Ag2CdSiSeTe3 [Aem2] (ordering with Cm symmetry, 42% of pairs unlike) was studied in hybrid DFT (HSE06), where its formation energy equals -0.32 eV per atom.
Within PET-OMat-S (machine-learned potential), MoCo3Si4 [R3] (+0.5% (0001) biaxial strain) is found to have a volume of 12.2 Å³ per atom.